DFT results

At the HSE06 level, Cu1 Ge2 Hf2 Ir1 (space group I-42d) (wavelength: 193) shows a refractive index at 193 nm on HSE06's bands of 2.12 and a birefringence at 193 nm on HSE06's bands of 0.081.

At the HSE06 level, scandium vanadate (ScVO4) (space group P2/c) (wavelength: 193) shows a refractive index at 193 nm on HSE06's bands of 2.44 and a birefringence at 193 nm on HSE06's bands of 0.301.

At the HSE06 level, Lu2 O6 Pb3 (space group R-3c) (wavelength: 193) shows a refractive index at 193 nm on HSE06's bands of 2.40 and a birefringence at 193 nm on HSE06's bands of 0.186.

At the HSE06 level, Cs1 H1 Si8 (space group P2/m) (wavelength: 193) shows a refractive index at 193 nm on HSE06's bands of 1.25 and a birefringence at 193 nm on HSE06's bands of 0.270.

At the HSE06 level, Ba1 La2 Mn1 S4 Se1 (space group I4/mcm) (wavelength: 193) shows a refractive index at 193 nm on HSE06's bands of 2.25 and a birefringence at 193 nm on HSE06's bands of 0.370.

At the HSE06 level, Br2 Mn1 Pb1 S1 (space group Cmcm) (wavelength: 193) shows a refractive index at 193 nm on HSE06's bands of 2.05 and a birefringence at 193 nm on HSE06's bands of 0.235.

According to HSE06, PbCm2S4 (space group I-42d) (wavelength: 193) has a refractive index at 193 nm on HSE06's bands of 2.13 and a birefringence at 193 nm on HSE06's bands of 0.035.

At the HSE06 level, Mg2Pd3O8 (space group C2/m) (wavelength: 193) shows a refractive index at 193 nm on HSE06's bands of 1.47 and a birefringence at 193 nm on HSE06's bands of 0.142.